r2SCAN meta-GGA gives orthorhombic HgZnSeTe [Pmm2] a compression modulus of 50 GPa.

MACE-MPA-0 (machine-learned potential) predicts that monoclinic Ba2Mg4Si3GeO14 [Pm] has a compression modulus of 78 GPa.

PET-MAD-S 1.6 (machine-learned potential) predicts that tetragonal YScSe [P4/nmm] has a compression modulus of 70 GPa.

GGA-PBEsol gives tetragonal YNiO2 [P4/mmm] (in the LaNiO2 lattice) a compression modulus of 107 GPa.

GGA-PBEsol gives trigonal YSc4AlN6 [P3m1] a compression modulus of 208 GPa.

PET-MAD-S 1.6 (machine-learned potential) gives La6Bi3PTe2 [C2/m] a compression modulus of 47 GPa.

PET-OMat-S (machine-learned potential) predicts that rhombohedral CoAu6 [R-3m] has a compression modulus of 133 GPa.

MACE-MPA-0 (machine-learned potential) gives monoclinic Ta5Cr2 [C2/m] (in the Ta5Mo2 lattice) a compression modulus of 161 GPa.

PET-OMat-S (machine-learned potential) predicts that Mn7In2O6 [C2/m] has a compression modulus of 61 GPa.

vdW-DF2 predicts that cubic Sr3NiO [Pm-3m] has a compression modulus of 40 GPa.

GGA-PBEsol gives Ba2PtCuSb2 [P-6m2] a compression modulus of 58 GPa.

DFT-LDA gives Sc5Co4Sn [P4/mmm] a compression modulus of 122 GPa.

EAM (force field) gives orthorhombic Mg2Al [Cmcm] a compression modulus of 51 GPa.

GGA-PBEsol gives orthorhombic ZnHg3STe3 [Pmm2] a compression modulus of 47 GPa.

MACE-MPA-0 (machine-learned potential) predicts that Ba4ZnAg2Al [Cm] (remark: doubtful: it relaxed to a cell whose proportions differ from the given one's by over 8%) has a compression modulus of 19 GPa.

SevenNet-0 (machine-learned potential) predicts that tetragonal CdAc2O4 [I4/mmm] (in the MgAc2O4 lattice) has a compression modulus of 172 GPa.